At the r²SCAN level, an unsupported (010) film with a thickness of 0.67 nm, made of NiSi (Pnma) (slab of 4 atomic layers, ordered N adlayer (3.5 atoms/nm²) on the top surface) (remark: this method missed its lab check on elements' work functions) shows a work function Φ averaged over both faces of 4.77 eV.

At the RPBE-D3//r2SCAN+rVV10 level, aniline adsorbed on bare α-quartz SiO2(0001), closed by siloxane bridges (non-dissociative adsorption, θ = 0.70 nm⁻²) (remark: not checked against measurements) shows an E_ad (negative values indicate attraction to the surface) of -0.48 eV.

At the PBEsol on r2SCAN+rVV10 geometries level, a substrate-free HfO₂ film 8 cation layers thick, cut parallel to the (100) plane of the monoclinic P21/c crystal (clean slab) (remark: not checked against measurements) shows a specific surface energy (mean of both faces) of 1.81 J m-2, a total energy relative to the bulk m-phase (P21/c) of 385.1 meV per cation and an abs(E_vac(top face) − E_vac(bottom face)) of 0.00 eV.

At the CCSD(T)//ωB97X-D3(BJ) level, the gas-phase ion-pair formation e⁻ + SnMeF2 → SnF2⁻ + CH3⁺ + e⁻ (remark: not checked against measurements) shows a thermodynamic threshold (T = 0 K) of 9.47 eV.

According to r2SCAN ΔSCF on r2SCAN+rVV10 geometries, a Cl atom (bonded to Hf, and to Mg of the surface; one of 4 alike) of intact adsorbed HfCl4 on bare MgO(100) (coverage 0.71 per nm²) (remark: not checked against measurements; a bond of the surface opens) has a Cl 2p3/2 BE shift (reference: Cl attached to Hf in HfCl₄ vapor) of -2.59 eV, a Cl 2p3/2 CLS in the initial-state approximation, relative to Cl bonded to Hf in isolated HfCl₄ molecules of -1.66 eV and a Cl 2p3/2 final-state shift (screening part only) vs. Hf-bonded Cl in HfCl₄(g) of -0.93 eV.

According to RPBE + Boltzmann transport with electron-phonon scattering, CsCl-type LuMg (remark: the same calculation in r2SCAN missed its lab check on Hall coefficients for a constant mean free path) has a 295 K ordinary Hall coeff. (low field, − for electrons, + for holes) of -1.61 ×10⁻¹⁰ m³/C and a phonon-limited Hall mobility μ_H at 295 K of 7.9 cm2/V·s.

According to ωB97M-V//ωB97X-D3(BJ), gaseous SiBr (name: bromosilylidyne radical) has an energy change on structural relaxation of the cation after vertical ionization of -0.14 eV and an anion relaxation energy (E_relaxed − E_neutral geometry) of -0.17 eV.

At the rev-vdW-DF2 level, an adlayer of NH3 on Si-terminated Mo5Si3(110) (1.01 nm² cell) (remark: not checked against measurements; a forced packing, past saturation) shows an integral adsorption energy per adsorbate at 6.0 nm⁻² (negative if bound) of -0.34 eV.

According to r2SCAN on HSE06 geometries, an interstitial carbon atom (Cᵢ) in diamond cubic Si (charge +1, spin 1/2, about C2v symmetry, nucleus: Si with 4 Si at 2.34 to 2.36 Å, 6.77 Å from the atom with the most spin, mean of 4 alike) has a spin-up minus spin-down electron count in the atom's Voronoi cell of 0.003 electrons.

According to DD-RSH-CAM, interstitial Zn in ScAl7N8 (Cm) (an ordered alloy) has a closest zinc–nitrogen distance, charge state +2 of 1.94 angstrom, a closest zinc–nitrogen distance, charge state 0 of 1.89 angstrom, a closest zinc–nitrogen distance, charge state -1 of 1.83 angstrom and a closest zinc–nitrogen distance, charge state -2 of 1.87 angstrom.

According to HSE06//r2SCAN+rVV10, the reaction OH(surface) + HCl(g) → Cl(surface) + H2O(g) on hydroxylated bixbyite Y₂O₃(111), with 3.1 bridging OH per nm², after replacing 1.0 OH per nm² by Cl (surface area of 1.94 nm² per cell) (remark: not checked against measurements) has an average ΔE of reaction over the coverage range from zero to the present coverage of -1.09 eV and an average ΔE of reaction over the coverage range from 0.5 per nm² to the present coverage of -1.07 eV.

According to r2SCAN with half a core hole, an O atom (of a hydroxyl; neighbours Ga at 2.02 Å (which has 5 O), Zn at 2.07 Å (5 O), In at 2.23 Å (5 O); H at 0.974 Å; 0.97 Å from the defect) at interstitial H (charge +1; as a hydroxyl; nearest metals Zn at 2.6 Å, Ga at 2.7 Å, In at 2.7 Å, Zn at 2.7 Å and Zn at 2.8 Å) in amorphous InGaZnO4 (cooled at 270 K/ps) (remark: such values missed their lab check; a learned potential made the glass) has a ΔE_onset (O K-edge XAS, relative to the same atom without the defect) of 2.11 eV and an O K-edge XANES centroid shift (same atom, with defect minus without) of 1.67 eV.

According to rev-vdW-DF2, Ti(cyclo[CCHCHCHCH])(N(CH3)2)3 adsorbed on Si-terminated C54-TiSi2(111) (remark: the surface itself rearranges) has a largest Ti-C bond length inside the adsorbate of 2.41 angstrom and a longest carbon-carbon bond length in the adsorbate of 1.46 angstrom.

According to transition-state theory on ωB97M-V//r2SCAN+rVV10, the reaction N-H* + HfCp2Cl2 → N-Hf(C5H5)2Cl* + HCl (HfCp2Cl2 = dichlorobis(cyclopentadienyl)hafnium) on amorphous Si3N4 with 4.3 NH2 and 4.3 NH per nm² (1.16 nm² cell, gas at 10 Pa) (remark: r2SCAN+rVV10 missed its lab check on sticking probabilities; its edge-sharing tetrahedra may be unusually reactive; one patch of a glass that a learned potential made; the slab has a lower form) has a log10 γ (γ = reaction probability per collision) at 250 °C of -6.4.

At the rev-vdW-DF2 level, CH₃CH(CH₂)NCHCNC(CH₂)CH₃ adsorbate on Ni-terminated δ-Ni₂Si(100) (lattice axes b < a < c) shows a shortest C-Ni distance (adsorbate C, surface Ni) of 1.93 angstrom, a shortest N-Ni distance (adsorbate N, surface Ni) of 1.92 angstrom, a shortest N-Si distance (adsorbate N, surface Si) of 1.85 angstrom, a longest carbon-carbon bond length in the adsorbate of 1.53 angstrom and a largest C-N bond length inside the adsorbate of 1.48 angstrom.

According to ωB97M-V//ωB97X-D3(BJ), gaseous Si2 (name: disilicon) (remark: the singlet is spin-contaminated, so the true gap is probably about twice this) has an electronic energy difference (singlet minus triplet) of 0.28 eV.